Computed values

Within DFT (r2SCAN), Ti3Ta2Nb2 (space group C2/m) is found to have a stiffness matrix element C46 of -3.7 GPa.
Within DFT (r2SCAN), Sc8Hf (space group I4/mmm) is found to have a NN Sc–Sc separation of 3.16 angstrom and a shortest Sc–Hf bond length of 3.21 angstrom.